Crystal; Space group; Theory; Result
ordered Ba0.5Sr0.5O; I41/amd, tetragonal; a calculation of effective masses (r²SCAN on HSE06's structure, without spin-orbit coupling); "hole effective mass in the lightest direction 0.69 m_0; hole effective mass in the heaviest direction 23.09 m_0; energy separation between the highest and second-highest valence bands at the VBM k-point 0.00 eV; closest approach in energy of the next band to the lowest conduction band in the vicinity of the CBM 0.00 eV; minimum splitting between the top two valence bands near the VBM 0.00 eV; energy separation between the CBM and the opposite-spin conduction band edge 0.00 eV"
CaMg3GeN4; Cm; a calculation of effective masses (r²SCAN on HSE06's structure, without spin-orbit coupling); "hole effective mass in the lightest direction 0.45 m_0; energy separation between the highest and second-highest valence bands at the VBM k-point 0.70 eV; closest approach in energy of the next band to the lowest conduction band in the vicinity of the CBM 2.37 eV; minimum splitting between the top two valence bands near the VBM 0.30 eV"
BaSrHfSnO6; F-43m; a calculation of effective masses (r²SCAN on HSE06's structure, without spin-orbit coupling); "hole effective mass in the lightest direction 1.98 m_0; hole effective mass in the heaviest direction 1.98 m_0; energy separation between the highest and second-highest valence bands at the VBM k-point 0.00 eV; closest approach in energy of the next band to the lowest conduction band in the vicinity of the CBM 0.60 eV; minimum splitting between the top two valence bands near the VBM 0.00 eV"
K1 O2 Y1; P63/mmc, hexagonal; a calculation of effective masses (r²SCAN on HSE06's structure, without spin-orbit coupling); "hole effective mass in the lightest direction 2.44 m_0; hole effective mass in the heaviest direction 13.56 m_0; energy separation between the highest and second-highest valence bands at the VBM k-point 0.00 eV; closest approach in energy of the next band to the lowest conduction band in the vicinity of the CBM 0.47 eV; minimum splitting between the top two valence bands near the VBM 0.00 eV; energy separation between the CBM and the opposite-spin conduction band edge 0.00 eV"
Hf1 O6 Ta1 Y1; P21/c, monoclinic; a calculation of effective masses (r²SCAN on HSE06's structure, without spin-orbit coupling); "hole effective mass in the lightest direction 3.50 m_0; hole effective mass in the heaviest direction 14.38 m_0; energy separation between the highest and second-highest valence bands at the VBM k-point 0.03 eV; closest approach in energy of the next band to the lowest conduction band in the vicinity of the CBM 0.00 eV; minimum splitting between the top two valence bands near the VBM 0.00 eV; energy separation between the CBM and the opposite-spin conduction band edge 0.00 eV"
Ba1 In2 O6 Po1; R3, rhombohedral; a calculation of effective masses (r²SCAN on HSE06's structure, without spin-orbit coupling); "hole effective mass in the lightest direction 2.38 m_0; hole effective mass in the heaviest direction 15.76 m_0; energy separation between the highest and second-highest valence bands at the VBM k-point 0.77 eV; minimum vertical separation between the two lowest conduction bands near the CBM (r2SCAN) 1.33 eV; minimum splitting between the top two valence bands near the VBM 0.46 eV"
K2PdBr6; Fm-3m; a calculation of effective masses (r²SCAN on HSE06+D3's structure, without spin-orbit coupling); "hole effective mass in the lightest direction 1.28 m_0; hole effective mass in the heaviest direction 1.28 m_0; energy separation between the highest and second-highest valence bands at the VBM k-point 0.00 eV; closest approach in energy of the next band to the lowest conduction band in the vicinity of the CBM 1.17 eV; minimum splitting between the top two valence bands near the VBM 0.00 eV; highest conduction- or valence-band effective mass m* in any direction with the r2SCAN functional 1.28 m_0"
cubic cadmium peroxide; -; a calculation of effective masses (r²SCAN on HSE06's structure, without spin-orbit coupling); "hole effective mass in the lightest direction 1.24 m_0; hole effective mass in the heaviest direction 1.24 m_0; energy separation between the highest and second-highest valence bands at the VBM k-point 0.00 eV; closest approach in energy of the next band to the lowest conduction band in the vicinity of the CBM 1.42 eV; minimum splitting between the top two valence bands near the VBM 0.00 eV; energy separation between the CBM and the opposite-spin conduction band edge 0.00 eV"